DFT results

NaAgAl$_{2}$Se$_{4}$ (I$\bar{4}$, No. 82) | B1WC (remark: doubtful: the cell and its end members may not have kept one structure) | energy of mixing from AgAlSe2 and NaAlSe2 in the I-42d structure: 17.01 meV/atom